First-principles data

| compound | symmetry | case | theory | remark | result |
|---|---|---|---|---|---|
| CeInZn (10-10) surface | P6_3/mmc, hexagonal | outermost layer a half layer of Ce, subsurface ZnIn | r²SCAN | - | mean tensile surface stress (τ_11 + τ_22)/2 0.3 N/m |
| As2CdF13H | P2_1/c, monoclinic | In_Cd center | HSE | further charges may be stable | transition level (+1/-1) above E_v 5.42 eV; transition level (+1/-1) below E_c 1.56 eV |
| ordered Sc0.125Al0.875N | Cm, monoclinic | Si_Al center, site 4b at 0.25 0.25 0.5 | r²SCAN with HSE06 band edges | further charges may be stable | number of unpaired electrons in the +1 charge state 0.00; number of unpaired electrons in the 0 charge state 1 |
| AgF (10-10) surface | P6_3/mmc, hexagonal | outermost layer a half layer of F, subsurface Ag, from the bulk band edges | HSE | - | VBM depth below vacuum 7.21 eV |